Calculated properties

atomic Cl on Ni(111); detailed balance with unit sticking on r2SCAN+rVV10//rev-vdW-DF2 (remark: the same calculation in rev-vdW-DF2 missed its lab check on binding energies); log10(k_des/s⁻¹) at 200 °C: -27.2; log10(k_des/s⁻¹) at 300 °C: -19.9; log10(k_des/s⁻¹) at 400 °C: -14.8
bare W(110) slab, reaction Hf(NMe2)4 → C8H23HfN4* + H* (by C-H scission; Hf(NMe2)4 = tetrakis(dimethylamido)hafnium) at a full inhibitor layer of 2,2,6,6-tetramethyl-3,5-heptanedione (enol) (bound by Hthd → C11H19O2* + ½ H2; 1.3 per nm²), less one molecule per cell,, 10 Pa gas pressure, 1.48 nm² cell; transition-state theory on rev-vdW-DF2//r2SCAN+rVV10 (remark: not checked against measurements; with estimated vibrations); Arrhenius parameter E_a for the rate constant from the adsorbed state at 250 °C: 0.37 eV; log10 of the first-order rate constant for reaction of the adsorbed species, in s⁻¹, at 250 °C: 9.5; log10 of the reverse rate constant in s⁻¹ at 250 °C: 2.9; log10 of the reactive sticking probability at 250 °C: 0.0
gaseous BMe2(SiCl3); PBE0-D3(BJ); dipole moment of the molecule, μ: 2.81 D; HOMO energy level: -8.06 eV; computed HOMO–LUMO gap: 6.04 eV; zero-point vibrational energy (ZPVE): 216.7 kJ/mol; standard-state entropy at 298 K: 443 J/(mol K); harmonic wavenumber of the most intense infrared absorption: 583 cm^-1
zinc-blende GaAs, Be(Ga) defect, q = -1; PBEsol (partly with r2SCAN force constants) + T-matrix (remark: not checked against measurements; the defect's scattering is probably a little low; a weak resonance can come from the cell's size); frequency of resonant phonon scattering: 3.3 THz